Simulation summary

When MnP-type PdSi in Pnma is calculated with rev-vdW-DF2 (remark: doubtful: it includes the strain energy of another functional's geometry), the formation energy is -0.48 eV per atom. When it is measured, the formation enthalpy is -57.8 kJ/mol.

We ran PBE on orthorhombic Cd4Te5Zn in Imm2 and found that its formation energy is -0.46 eV per atom.

When a sheet of Mo2S3Te is calculated with r2SCAN, the formation energy is -0.79 eV per atom.

When orthorhombic AlCu in Pmmn is calculated with PET-OMat-S (machine-learned potential), the formation energy is -0.16 eV per atom. In the lab, AlCu (η2, C2/m) shows a formation enthalpy of -39.9 kJ/mol.

We ran PET-OMat-S (machine-learned potential) on orthorhombic Ni5Pt in Pmmm and found that its formation energy is -0.02 eV per atom.

When monoclinic Hg3S2Se in Cm is calculated with PBE, the formation energy is -0.33 eV per atom.

When a 2D sheet of InSe is calculated with PET-OMAD-S (machine-learned potential), the formation energy is -0.45 eV per atom.

When monoclinic Se3Sn2Te3Zn2 in Cm is calculated with PBE+D3(BJ), the formation energy is -0.20 eV per atom.

We ran PBE on monoclinic LiNa3O12V4 in C2 and found that its formation energy is -2.33 eV per atom.

We ran SevenNet-0 (machine-learned potential) on rhombohedral O7PSc3 in R3m and found that its formation energy is -3.19 eV per atom.

When triclinic AsH5O10P2 in P-1 is calculated with LDA, the formation energy is -1.76 eV per atom.

We ran SevenNet-0 (machine-learned potential) on monoclinic Ge2MgO5 in Pc and found that its formation energy is -1.91 eV per atom.

When hexagonal AlBi2Cu12Zn in P-6m2 is calculated with vdW-DF-cx (remark: doubtful: it includes the strain energy of another functional's geometry), the formation energy is 0.14 eV per atom.

We ran PBEsol on cubic Ba2O6SnZr in Fm-3m and found that its formation energy is -2.88 eV per atom.

We ran rev-vdW-DF2 on a 2D sheet of trigonal Ge2Sc2Se5 in P-3m1 (1 layer thick) and found that its formation energy is -1.00 eV per atom.

When triclinic Al3GaIn2N6 in P1 is calculated with PW91 (remark: doubtful: it includes the strain energy of another functional's geometry), the formation energy is -0.75 eV per atom.

When delafossite CoO2Pd is calculated with PBE (remark: doubtful: it includes the strain energy of another functional's geometry), the formation energy is -0.79 eV per atom.

We ran PBE on TiSi3O8 in Immm (remark: doubtful: it includes the strain energy of another functional's geometry) and found that its formation energy is -2.57 eV per atom.

We ran MACE-MPA-0 (machine-learned potential) on trigonal AlBN2 in P3m1 and found that its formation energy is -0.97 eV per atom.

We ran MACE-MPA-0 (machine-learned potential) on tetragonal AsIn4P2Sb in I-42m and found that its formation energy is -0.18 eV per atom.

When Ti2Ni2GeSi in P21/m is calculated with PBE, the formation energy is -0.76 eV per atom.

When YSc4N5 in C2/m is calculated with PBE, the formation energy is -1.82 eV per atom.

When monoclinic O4SiTi in C2 is calculated with LAK (remark: doubtful: it includes the strain energy of another functional's geometry), the formation energy is -3.14 eV per atom.

We ran WC on a sheet of WMoTe4 in Pmma (1 layer) (remark: doubtful: it includes the strain energy of another functional's geometry) and found that its formation energy is -0.12 eV per atom.